DFT results

Ag2PdCl5 in Cmcm, #63 by r2SCAN+rVV10 => mean Bader charge (Ag) 0.66 e, mean Bader charge (Pd) 0.89 e, mean Bader charge (Cl) -0.44 e
FeCrTeO6 in P4_2nm, #102 by r2SCAN+U shifted to the HSE06 gap => onset of direct absorption at 1 per μm 3.07 eV, calculated onset above band gap 0.23 eV, onset of direct absorption at 10 per μm 3.56 eV, direct absorption at 589 nm 0.00 per μm, efficiency of an ideal solar cell 0.5 μm thick by direct absorption 3.9 %